Computed values

CdSb4Sn2Zn (P3m1) / r2SCAN+rVV10 / ΔEf 0.1 eV/atom
AlFe2MoO6 (R3) / HSE06 / ΔEf -2.1 eV/atom
Mn3S4 (P-1) / r2SCAN+rVV10 / ΔEf -1.0 eV/atom
CaBiFeO4 (Pna21) / r2SCAN+U / ΔEf -2.0 eV/atom
AlFeMo2Na2O10 (P-1) / r2SCAN+U / ΔEf -2.1 eV/atom
Y2Te2S (C2/m) / r2SCAN+rVV10 / ΔEf -1.9 eV/atom
LaN4Ta5 (Pca21) / r2SCAN / ΔEf -1.1 eV/atom
InPd14Te (P4/mmm) / r2SCAN / ΔEf -0.2 eV/atom
Au36Cs35 (P-6m2) / r2SCAN / ΔEf -0.4 eV/atom
MgO6W2 (C2/m) / r2SCAN+U / ΔEf -2.2 eV/atom
CaMgO5Rh2 (Pmc21) / r2SCAN / ΔEf -1.9 eV/atom
IrSi2 (Fm-3m) / r2SCAN / ΔEf -0.5 eV/atom
MnO4U (Imma) / r2SCAN+U / ΔEf -3.0 eV/atom
In3Ni2Sc4Si (Amm2) / r2SCAN / ΔEf -0.6 eV/atom
GaInSb4 (Cmc21) / r2SCAN+rVV10 / ΔEf -0.1 eV/atom
Cu2HfO4 (P2/c) / r2SCAN / ΔEf -1.9 eV/atom
As2LaLi3 (P-3m1) / r2SCAN+rVV10 / ΔEf -1.2 eV/atom
MgTaO3 (P-3c1) / r2SCAN / ΔEf -2.9 eV/atom
I4Te (C2/c) / r2SCAN+rVV10 / ΔEf -0.1 eV/atom; vs measured: I4Te (phase not stated): formation enthalpy = -41.1 kJ/mol, or -0.0852 eV/atom (average from literature data)
AsCrNdO (P4/nmm) / r2SCAN / ΔEf -2.0 eV/atom
AgCo2O4 (C2/m) / HSE06 / ΔEf -0.9 eV/atom
Al2CaMnO6 (Cmcm) / r2SCAN+U / ΔEf -3.0 eV/atom
Ti5NiN (P4/mmm) / r2SCAN / ΔEf -0.7 eV/atom
GdIS (Pmmn) / r2SCAN+rVV10 / ΔEf -2.0 eV/atom
As2Ni3 (Cmcm) / r2SCAN+rVV10 / ΔEf -0.3 eV/atom
Ba3O3Sr (Pmmn) / r2SCAN / ΔEf -2.4 eV/atom
Mg3MoN4 (P63mc) / r2SCAN / ΔEf -1.0 eV/atom
CoSbO2(PO4) (P2/c) / r2SCAN+U+rVV10 / ΔEf -1.9 eV/atom
MgN4Ti2V (R-3m) / PBEsol / ΔEf -1.5 eV/atom
NbAuSn2 (P3121) / r2SCAN / ΔEf -0.1 eV/atom
BeGa2GeN4 (Pna21) / r2SCAN / ΔEf -0.7 eV/atom
CmPS3 (P21/c) / r2SCAN+rVV10 / ΔEf -1.3 eV/atom